According to HSE06, Fe(Ga)-Si(Ga) in wurtzite GaN (charge +1, spin 5/2, about C1 symmetry, nucleus: Ga with 4 N at 1.93 to 2.01 Å, 3.15 Å from the atom with the most spin) (remark: the isotropic part lacks core polarization) has a smallest-magnitude principal value of the ⁶⁹Ga hyperfine tensor of 5.82 MHz, a gallium-69 hyperfine parameter along the principal axis of second-strongest coupling of 6.64 MHz and a largest-magnitude principal value of the ⁶⁹Ga hyperfine tensor of 9.18 MHz.